## Nb3CS2 [P-3m1, trigonal]
DFT-LDA results
computed bandgap energy: 0.00 eV